DFT results

compound  symmetry  case  method  result
rhombohedral Cr2Se3  R-3  -  DFT (r2SCAN)  net magnetic moment 1.20 μB/atom
(10-17)-oriented TeSe2 surface  R-3m  terminated by Se over Te, from the bulk band edges  r2SCAN+rVV10  ionization energy 5.26 eV